First-principles data

crystal  symmetry  method  volume [Å³ per atom]
TiIn3  I4/mmm  PET-MAD-S 1.6 (machine-learned potential)  21.0
AcScSO6  P312  r²SCAN+D3(BJ)  12.8